DFT results

formula; space group; case; method; remark; result
pristine platinum (111) substrate; -; C atom (bonded to H and 2 O) of intact adsorbed HCOOH, adsorption density 0.94 nm⁻²; r2SCAN on r2SCAN+rVV10 geometries; -; "Bader charge of C (ground state) 1.63 e; Bader charge of C (with the core hole, counting its charge) 0.40 e; adsorbate's gain of Bader electrons with the core hole (which overstates the charge transfer) 0.83"
bare rutile SnO2(110); -; band of the symmetric Mo-O stretch of O bonded to Mo and two Sn (one mode per cell) at the reacting site after the step MoO2Cl2 → MoO2Cl* + Cl*, 1.3 nm² surface cell; DFT (PBEsol); "not checked against measurements; the product may have lower forms"; infrared intensity (per cell, field normal to the surface) 43 km/mol
Ge(111), with one H on each top Ge atom; -; etch step (*Ge)3GeBr + HBr(g) → (*Ge)2GeBr2 + *GeH (HBr breaking the Ge-Ge back bond), 1.25 nm² cell; transition-state theory on r2SCAN+rVV10; this method missed its lab check on barriers; "log10 of the rate of crossing the barrier in s⁻¹ (from the gas at 1 Torr, per free site, 25 °C) -25.8; log10 of the rate of crossing the barrier in s⁻¹ (from the gas at 1 Torr, per free site, 250 °C) -13.5; log10 of the rate of crossing the barrier in s⁻¹ (from the gas at 1 Torr, per free site, 600 °C) -6.8; log10 of the rate constant of crossing the barrier in s⁻¹ (from the adsorbed state, 25 °C) -19.4; log10 of the rate constant of crossing the barrier in s⁻¹ (from the adsorbed state, 250 °C) -5.8"
Re; P63/mmc; freestanding 1.25-nm-diameter nanowire oriented along the [0001] direction, 37 atoms per unit cell; RPBE on rescaled r2SCAN geometries; this method missed its lab check on elements' work functions; work function 4.41 eV